First-principles data

r2SCAN molecular dynamics run on (110)-oriented Si slab with each top Si atom singly terminated by H, recoil ejection of H from the surface, outermost H held by 1 H-Si bond to the surface, knocked at 50° to the outward normal with a random open azimuth, 4.133 eV recoil, single trajectory, 1.25 nm² slab cell, 0 K finished: backward pull on the H atom 3.42 fs into the trajectory = 2.38 eV/Å, backward pull on the H atom 10.81 fs into the trajectory = 0.38 eV/Å, backward pull on the H atom 30.18 fs into the trajectory = 0.01 eV/Å, backward pull on the H atom 50.49 fs into the trajectory = 0.02 eV/Å, backward pull on the H atom 79.04 fs into the trajectory = 0.03 eV/Å